Simulation summary

The band of the O-H stretch of weakly hydrogen-bonded OH bonded to Si (one mode per cell) at the reacting site after the step O-H* + SiH3(NiPr2) → O-SiH3* + HNiPr2 on amorphous SiO₂ surface model (OH coverage = 4.1 nm⁻²) (slab model with a cell area of 1.5 nm²) was studied in PBEsol (remark: not checked against measurements; one small patch, and a learned potential made the glass; the product may have lower forms; rough, from few k-points), where its sum of the two in-plane components of the infrared intensity per cell equals 850 km/mol.